Calculated properties

compound	space group	system	method	remark	γ_surf [J/m2]
PdBiSb	P-1	(100) surface, 8.0 Å film	PET-OMat-S (machine-learned potential)	-	0.5
B2 CoAl	Pm-3m	(110) surface, 6.0 Å film	GGA-PBEsol	doubtful: it includes the strain energy of another functional's geometry	2.5
B2 MnNi(110) surface	#221	8.3-Å-thick slab	vdW-DF-cx	-	2.5
karrooite (magnesium dititanate)	-	(001) surface, 5.0-Å-thick slab	PBEsol+U	doubtful: it includes the strain energy of another functional's geometry	1.6